Calculated properties

| Compound | Space group | Case | Method | Remark | Result |
|---|---|---|---|---|---|
| Ba2PdSe | R-3m | - | DFT (LDA) | - | hole mass (harmonic mean over directions) 0.374 m_e |
| cubic AgCu4In | F-43m | v(Ag)^× center, 24-atom cell, from the pure elements | hybrid DFT (HSE06) | doubtful: it includes the strain energy of another functional's geometry | defect formation energy 0.9 eV |